DFT results

rev-vdW-DF2//r2SCAN+rVV10 run on clean Si(001)-2x1 with its in-plane lattice constant changed by +1.5%, reaction S (adatom) + Si (top layer) → S (top layer) + Si (adatom) (an adatom's exchange into the top layer), 2.44 nm² supercell (remark: not checked against measurements; a bare dimer is flat rather than buckled in some state; on this stretched face a flat dimer may be lower) finished: reaction energy = 0.94 eV, reaction energy (to the product, at the best site found) = 0.77 eV
r2SCAN+rVV10//rev-vdW-DF2 run on surface reaction CH₂CCH* → CHCCH* + H* on the Si-terminated PtSi(011) surface (axes b < a < c) (remark: not checked against measurements) finished: reaction energy (each species adsorbed separately) = -0.60 eV
LDA on r2SCAN+rVV10 geometries run on a shorted capacitor of wurtzite Al0.67Sc0.33N (0001) between N-ended HfN(111) electrodes, 8 cation planes thick, ordered alloy with zigzag chains of the rarer cation, rock-salt HfN strained to fit the film, abrupt single-domain model (remark: the same calculation in r2SCAN+rVV10 missed its lab check; an electrode reconstructed; includes any change in the interface's bonding) finished: change in the electron barrier on polarization switching (pointing away from the electrode minus toward it) = 0.71 eV
transition-state theory on rev-vdW-DF2//r2SCAN+rVV10 (no better than guessing on published processes) run on clean Mo(110) vs. a-Si₃N₄ bearing 4.3 NH₂/nm² and 4.3 NH/nm², initial uptake of bis(ethylbenzene)molybdenum after the inhibitor acetic acid (100 Pa; a layer with a one-molecule gap in each cell wherever it stays), under 10 Pa of precursor (remark: this method missed its lab check on sticking probabilities; first steps on ideal surfaces, not a film's selectivity; one patch of a glass that a learned potential made; the slab has a lower form; this approach missed its lab check on selectivity; uptake on Si3N4 is rough) finished: log10 of the uptake rate on Mo(110) over that on Si3N4 (150 °C) = 20.5
TASK on r2SCAN geometries run on bulk GaAs (F-43m) in which 1.56% of the gallium sites are occupied by carbon (impurity density 3.4×10²⁰ cm⁻³), periodic dopants in charge state q = 0, undoped lattice parameters from r2SCAN, w/o SOC (remark: not checked against measurements) finished: shift of the valence band edge on doping (aligned at the host's cores) = -0.009 eV, spectral weight kept by the valence band edge = 98 %, share of the valence band edge on C = 0.2 %
PBE0-D3(BJ)//ωB97X-D3(BJ) run on gaseous In(C5Me5), name: (pentamethylcyclopentadienyl)indium (remark: not checked against measurements; the ion is at best metastable) finished: adiabatic electron affinity = -0.12 eV, anion vertical detachment energy = 0.24 eV
harmonic transition-state theory on RPBE//rev-vdW-DF2 run on the reaction CH2NH* → CHNH* + H* on Si-terminated ZrSi2(021) (axes c < a < b) finished: log10 of the forward rate constant in s⁻¹ (200 °C) = 3.8, log10 of the forward rate constant in s⁻¹ (300 °C) = 5.4, log10 of the forward rate constant in s⁻¹ (400 °C) = 6.6, log10 of the backward rate constant in s⁻¹ (300 °C, per site at unit coverages) = 3.1, log10 of the reaction probability per collision from the gas (300 °C) = -2.9
r2SCAN-D4//ωB97X-D3(BJ) run on dissociative electron attachment to gas-phase PH(OH) forming OH⁻ and PH (remark: not checked against measurements) finished: thermochemical threshold energy at 0 K = 2.11 eV